SrPdSi2 in Cmcm was studied in r²SCAN, where its quadrupole coupling size (Pd) equals 69.7 MHz and its highest NQR line (Pd) equals 19.3 MHz. monoclinic Au6HfPd in No. 12 was studied in r²SCAN, where its quadrupole coupling size (Pd) equals 27.8 MHz and its highest NQR line (Pd) equals 8.33 MHz.